Within PBEsol+DMFT, NiTlSe (space group C2/m) is found to have a maximum long-time d-shell magnetic moment in the paramagnetic phase of 0.086 μB, a largest instantaneous d-shell magnetic moment of 0.997 μB and a QP mass enhancement of 1.269.